Within r2SCAN+D3(BJ), a neutral Zn vacancy in K2ZnTe2 (space group C2/c) (30-atom cell) is found to have a total spin magnetic moment of the cell of 2 μ_B and a largest on-site spin moment of 0.288 μ_B. Within r²SCAN, a neutral carbon vacancy (3-fold site) in C4 Cu1 K3 N4 (space group R3c) (48-atom cell) is found to have a total spin magnetic moment of the cell of 2 μ_B and a largest on-site spin moment of 1.252 μ_B. Silicon on the phosphorus site in F2 O6 P2 Sn1 (space group P-3) (1 in 6) was studied in TM, where its total spin magnetic moment of the cell equals 1 μ_B and its largest on-site spin moment equals 0.247 μ_B. Within r2SCAN+rVV10, tellurium on the lead site in rock-salt PbSe (1 in 16) (remark: doubtful: the moment doesn't fit the electron count, so bands are partly filled on this k-mesh) is found to have a total spin magnetic moment of the cell of 1 μ_B and a largest on-site spin moment of 0.454 μ_B. Cesium on the barium site in Ba3 O9 W2 (space group R-3c) (1 in 6) was studied in optB88-vdW, where its total spin magnetic moment of the cell equals 0.997 μ_B and its largest on-site spin moment equals 0.531 μ_B. Within DFT-LDA, P substituting for O (site 1 of 4) in PbB4O7 (space group Pmn21) (1 in 28) is found to have a total spin magnetic moment of the cell of 1 μ_B. Within GGA-PBEsol, tungsten on the germanium site in chalcopyrite ZnGeAs2 (space group I-42d) (1 in 10) is found to have a total spin magnetic moment of the cell of 1.968 μ_B and a largest on-site spin moment of 0.932 μ_B. Within HSE, phosphorus on the sulfur site (site 1 of 2) in Ag2 Ga2 S3 Te1 (space group C2) (1 in 12) (remark: doubtful) is found to have a total spin magnetic moment of the cell of 1 μ_B.